Simulation summary

Cd4SSe3 in P3m1 | PBEsol | volume per atom: 27.1 Å³/atom
orthorhombic GeSi2 in Imm2 | PW91 | volume per atom: 21.5 Å³/atom